Calculated properties

At the DFT-HSE06 level, interstitial K in α-quartz SiO2 [P3221] (remark: a lower state may be missing; a further charge may be stable; this method missed its lab check) shows a most positive thermodynamically stable charge state of 1 e and a lowest stable charge state of 0.00 e.

According to PBE0-D3(BJ)//ωB97X-D3(BJ), the gas-phase oxidative addition of H₂ to Ir(acac)(CO) to give IrH₂(acac)(CO) (acac: acetylacetonate) (remark: the same calculation in ωB97M-V missed its lab check on transition metals' reaction enthalpies) has a ΔH_rxn at 298 K of -196.4 kJ mol⁻¹.

According to DFT-HSE06, interstitial Mg in alpha-Al₂O₃ [R3̄c, rhombohedral] (remark: a lower state may be missing; a charge may not be stable; the host's gap may be too narrow; this method missed its lab check) has a transition level ε(+2/+1) measured from the VBM of 7.70 eV, a transition level ε(+2/+1) measured down from the CBM of 0.41 eV, a transition level ε(+1/0) measured from the VBM of 7.80 eV and a transition level ε(+1/0) measured down from the CBM of 0.31 eV.

According to r2SCAN+rVV10, an F atom (bonded to Hf; one of 4 alike) of intact adsorbed HfF4 on (2×1)-reconstructed Si(100) surface with one Si–OH and one Si–H per dimer, all Si–OH on the same side of the row (adsorbed at a surface density of 0.85 × 10¹⁴ per cm²) has a F–Hf bond length of 1.90 angstrom and a height along the surface normal, measured from the adsorbate-free slab's topmost heavy atom of 1.9 angstrom.

According to PBEsol + Landauer transport, an hcp Re bicrystal boundary of symmetric tilt type, GB plane (202̄5), tilt axis [12̄10] (remark: the same calculation in r2SCAN missed its lab check; a lower structure may exist) has an areal resistance of 0.844 fΩ m², a mean electron reflectance of 53.9 % and a Landauer conductance divided by cross-sectional area of 0.6387 ×10¹⁵ S/m².

At the transition-state theory on rev-vdW-DF2//r2SCAN+rVV10 level, the reaction N-H* + RuO4 → N-RuO3(OH)* on TiN(111) slab with NH groups filling all the positions that would continue the N sublattice (cell footprint 0.93 nm², gas pressure set to 10 Pa) (remark: this method missed its lab check on sticking probabilities; a structure isn't fully relaxed; other bonds change too) shows a log10 of the reverse rate constant in s⁻¹ at 250 °C of 3.9.

According to rev-vdW-DF2, the reaction Co(acac)2* → Co(acac)* + acac* on Al/Co-terminated CoAl(110) precovered with 5.0 CH3 per nm² (1.6 nm² cell, acac: acetylacetonate) (remark: this method missed its lab check on clean surfaces' barriers; the layer rearranges into a higher form than its reference, and a lower one may exist; the clean surface's value is doubtful; getting through the layer probably has a higher barrier; only an estimate, as no saddle converged; it binds differently on the clean surface) has a difference in gas-referenced transition-state energy between the covered and clean surfaces (covered − clean) of 0.30 eV.

According to DFT-HSE06, C replacing O in ZrHfO₄ [Pc, monoclinic] (polar orthorhombic phase, alternating Hf/Zr (001) layers, charge state +1, S = 1/2, O site coordinated by 2 Hf and 2 Zr (average distance 2.19 Å), approximately C1 symmetry) (remark: this charge is never the stable one) has an integrated spin density summed over all C sites of 0.64 electrons, an integrated spin density summed over all Hf sites of 0.10 electrons, an integrated spin density summed over all O sites of 0.25 electrons and an integrated spin density summed over all Zr sites of 0.00 electrons.

According to LAK on r2SCAN geometries, an O atom (bonded to 3 In and 1 Ga; to 2 In and 1 Ga without the defect; 3.44 Å from the defect) at interstitial H (charge -1; as a hydroxyl; nearest metals Zn at 2.4 Å, Zn at 2.6 Å, In at 2.8 Å, In at 2.8 Å and In at 2.9 Å) in amorphous form of InGaZnO₄ (remark: such values missed their lab check; a learned potential made the glass; it may ionize in a larger cell; metals trap two of the electrons, and in HSE06 such forms are almost never as stable as charge +1) has a NQCC C_Q for ¹⁷O of 2.21 MHz.

At the rev-vdW-DF2 on r2SCAN+rVV10 geometries level, one Mo adatom on unsupported graphene with a double vacancy whose 4 dangling bonds are each capped by one H (remark: not checked against measurements; a trap on the path costs more to leave) shows a trans-sheet penetration energy barrier measured from the as-landed position of 2.22 eV.

At the DFT-PBEsol level, Mo(110) with Mn in a quarter of its top layer (remark: the added element's arrangement is assumed) shows an electron work function of 4.61 eV.

At the scalar-relativistic MP2 level, a pair of neutral Nb and La atoms in vacuum (lowest-energy state found, separate α and β spatial orbitals) (remark: unlike r2SCAN's) shows a net unpaired electron count at an internuclear distance of 1.2 Å of 0.00, a net unpaired electron count at an internuclear distance of 1.4 Å of 2, a net unpaired electron count at an internuclear distance of 1.5 Å of 2, a net unpaired electron count at an internuclear distance of 1.6 Å of 2 and a net unpaired electron count at an internuclear distance of 1.8 Å of 2.

At the PBE0-D3(BJ) level, gaseous IrF5 shows an energy of the quintet relative to the triplet of 16.7 kJ/mol and an E(BS singlet) − E(triplet) of 26.5 kJ mol⁻¹.

According to PBE0-D3(BJ)//ωB97X-D3(BJ), the gas-phase dissociative electron attachment e⁻ + SiCl3(NEt2) → SiCl3 + NEt2⁻ (remark: not checked against measurements) has a thermochemical threshold at 0 K of 3.36 eV.

At the LAK on r2SCAN geometries level, a Zn atom (bonded to 5 O; 2.95 Å from the defect) at an O vacancy holding one H (charge +1; as H on metal; the missing O was bonded to 2 Ga and 1 Zn; nearest metals Ga at 1.8 Å, Zn at 2.1 Å, Ga at 2.3 Å, Zn at 2.9 Å and In at 3.2 Å) in amorphous InGaZnO_x (In/Ga/Zn molar ratio 2/1/2) (remark: such values missed their lab check; a learned potential made the glass) shows a zinc-67 quadrupolar coupling C_Q of -18.8 MHz.

At the r2SCAN+rVV10 level, the reaction HfCl4 → HfCl3* + Cl* at a full inhibitor layer of diethyl disulfide (bound by Et2S2 → 2 C2H5S*; 2.5 per nm²) on clean (0001) facet of Ru (in-plane cell area 1.57 nm²) (remark: the inhibitors move aside, over an unknown barrier) shows a Bader charge on the reacting Hf atom in the transition state of 2.17 e and a Bader charge on the reacting Cl atom in the transition state of -0.60 e.